DFT results

formula; method; DOS effective mass of electrons m_de [mₑ]; hole DOS mass [mₑ]
wurtzite LiBr; r²SCAN+rVV10, without spin-orbit coupling, at 300 K; 0.41; 2.45